monoclinic BaMoP2O8 (#12) by DFT (PBE) => net magnetic moment μ 0.17 μB per atom
Ti (P6/mmm), (10-10) surface, 6.6 Å film by WC (remark: doubtful: it includes the strain energy of another functional's geometry) => surface energy 2.62 J m-2; vs experimental value: Ti (P63/mmc): mean surface energy = 1.7 J/m²
trigonal intermetallic FeCoNi (#156), zinc replacing cobalt, 25% Zn by DFT (PBEsol) => mean density of states in a window of roughly ±0.4 eV centred on EF 1.177 states/eV per atom, spin polarization ratio near the Fermi energy -47.94 %, total spin moment per cell 16.49 μ_B, maximum atom-resolved spin moment 2.354 μ_B
MgHgI4 (P21/m), sheet, 2 layers by DFT-LDA => EA 4.45 eV